Calculated properties

We ran ωB97M-V//ωB97X-D3(BJ) on gaseous CrO2(NEtMe)2 (name: bis(ethylmethylamido)dioxochromium) (remark: not checked against measurements; the double hybrid and the other functionals disagree) and found that its EA_v is 1.36 eV, its adiabatic electron affinity (EA_a) is 2.25 eV and its anion vertical detachment energy is 2.81 eV.